Calculations on FeNiP [P$\bar{6}$2m, hexagonal] with PBE yield a near-Fermi-level density of states (DOS, window half-width ≈ 0.4 eV) of 0.660 states/eV per atom, a spin polarisation of the electronic states near the Fermi level of -51.25 % and a max. atomic spin moment m$_{s}$ of 1.401 μB.

With PBE, we obtain for a neutral C vacancy ($\mathrm{V_{C}}$) (site 3 of 3) in C$_{3}$Nb$_{2}$Ta$_{2}$ [R3m, rhombohedral] (28-atom cell, from the pure elements) an energy of formation of 0.75 eV.

Calculations on the (11$\bar{2}$0) LuORbS surface [R3m, rhombohedral] (7.4 Å film) with r2SCAN (remark: doubtful: it includes the strain energy of another functional's geometry) yield a specific surface energy of 0.35 J m⁻².

Calculations on the (010) face of YScO$_{3}$ (yttrium scandate) [P2$_{1}$/m, monoclinic] (7.5 Å film) with WC yield an electron affinity χ of 1.48 eV.

With LDA+SOC, we obtain for a (100) thin film of TiSi (titanium monosilicide) (about 11 Å thick, with Hf for the outermost Ti) (remark: doubtful) a near-Fermi-level density of states (DOS, window half-width ≈ 0.2 eV) of 0.605 states/eV per atom.

With PBE, we obtain for a neutral Li interstitial in Al2NP [R3m] (under +0.75% of biaxial strain in the (0001) plane (on the ordered crystal's own axes), 28-atom cell, from the pure elements) an energy of formation of -0.10 eV.

With PET-OMat-S (machine-learned potential), we obtain for CrGeTe$_{2}$ [Pnnm, orthorhombic] an average volume per atom of 25.9 Å^3/atom.

Calculations on a neutral O self-interstitial ($\mathrm{O_{i}}$) in Ga$_{3}$GeInO$_{8}$ [P1, triclinic] (26-atom cell, from the pure elements) with LDA yield an energy of formation of 1.01 eV.

With RPBE, we obtain for Ta substituting for Sn ($\mathrm{Ta_{Sn}}$) (site 2 of 3) in ordered Sn$_{0.5}$Si$_{0.5}$C [P3m1, trigonal] (1 in 9) (remark: doubtful: it includes the strain energy of another functional's geometry) an energy of substitution of -0.55 eV.

With PW91, we obtain for Zr substituting for Ti ($\mathrm{Zr_{Ti}}$) in HfN$_{3}$Ti$_{2}$ [I4/mmm, tetragonal] (25% Zr) a near-Fermi-level density of states (DOS, window half-width ≈ 0.4 eV) of 0.376 states/eV per atom.

Calculations on the (11$\bar{2}$0) Al$_{3}$As$_{2}$P surface [P3m1, trigonal] (6.0 Å film) with PBE yield a VBM depth below vacuum of 5.42 eV.

Calculations on NiSi$_{3}$TiZr [Amm2, orthorhombic] with RPBE (remark: doubtful: it includes the strain energy of another functional's geometry) yield a formation energy from the elements of -0.49 eV/atom.